Calculated properties

P on Si's site with added H near the interface of SiO2 on Si(001) (model 3), 7.7 Å into the Si from interface 1 by HISS (remark: one site in one model; the passivant doesn't stay bonded at the defect; not checked against measurements) -> binding energy Eb referenced to an isolated H atom, positive for a bound state, with the defect charge unchanged at 0 1.60 eV, binding energy referenced to a single H atom in vacuum (Fermi level midway between the Si VBM and CBM, positive for exothermic binding) 0.92 eV, hydrogen binding energy referenced to the free atom for a Fermi level at the silicon conduction band edge (positive when bound) 1.60 eV